Calculated properties

We ran r2SCAN+rVV10 on the reaction O-Al(OMe)2* + H2O → O-Al(OH)(OMe)* + MeOH (co-reactant's ligand exchange; following O-H* + Al(OMe)3 → O-Al(OMe)2* + MeOH; the grafted Al is bonded to one O and one OH of the surface) on α-cristobalite SiO2(101) surface with 4.9 single silanol groups/nm² (1.63 nm² cell) (remark: not checked against measurements) and found that its adsorption energy before reaction (negative if bound) is -1.08 eV, its reaction energy (from the separated reactants to the separated products) is 1.12 eV, its reaction energy (from the separated reactants to the separated products, at the best site found) is -0.03 eV, its reaction energy (from the separated reactants to the adsorbed products, before desorption) is -0.82 eV and its desorption energy of the gaseous product is 1.94 eV.